First-principles data

ordered Mg0.5Cd0.5Te in No. 115 | Boltzmann equation in r²SCAN | wave-like tunneling fraction of the lattice thermal conductivity at 300 K from the Boltzmann transport equation with r2SCAN 0.71 % | lattice thermal conductivity anisotropy ratio κ_max/κ_min at 300 K (BTE, r2SCAN) 1.16 | lattice thermal conductivity along the least conductive direction at 300 K (BTE, r2SCAN) 5.35 W/m·K | mean fractional phonon linewidth at T = 300 K from r²SCAN Boltzmann transport calculations 1.18 % | mean κ_lat at T = 300 K obtained by solving the phonon Boltzmann equation with r2SCAN force constants 5.92 W/m·K | direction-averaged κ_L (r2SCAN, 300 K, 20 nm grains) 1.53 W/m·K
Y2ScN3 in No. 164 | Boltzmann equation in r²SCAN | wave-like tunneling fraction of the lattice thermal conductivity at 300 K from the Boltzmann transport equation with r2SCAN 4.01 % | lattice thermal conductivity anisotropy ratio κ_max/κ_min at 300 K (BTE, r2SCAN) 1.08 | lattice thermal conductivity along the least conductive direction at 300 K (BTE, r2SCAN) 11.27 W/m·K | mean fractional phonon linewidth at T = 300 K from r²SCAN Boltzmann transport calculations 2.13 % | mean κ_lat at T = 300 K obtained by solving the phonon Boltzmann equation with r2SCAN force constants 11.84 W/m·K